Compound; Case; Method; Remark; Quadrupole interaction constant C_Q of the ⁷¹Ga nucleus [MHz]; Asymmetry parameter of the nuclear quadrupole interaction
a-InGaZnO4 (cooling rate 3 K/ps); "Ga atom (bonded to 4 O; 2.94 Å from the defect) at an O vacancy holding one H (charge +1; as H on metal; the missing O was bonded to 1 Ga and 2 Zn; nearest metals Ga at 1.5 Å, Zn at 2.0 Å, Zn at 2.6 Å, Ga at 2.9 Å and Ga at 2.9 Å)"; r2SCAN; "such values missed their lab check; a learned potential made the glass; includes a lasting rearrangement of the glass"; 19.7; 0.82
a-Ga2O3; "Ga atom (bonded to 4 O; 3.67 Å from the defect) at an O vacancy holding one H (charge -1; as H on metal; the missing O was bonded to 4 Ga; nearest metals Ga at 1.2 Å, Ga at 1.5 Å, Ga at 3.2 Å, Ga at 3.4 Å and Ga at 3.4 Å)"; r2SCAN; "such values missed their lab check; a learned potential made the glass; metals trap two of the electrons, and in HSE06 such forms are almost never as stable as charge +1"; 15.1; 0.76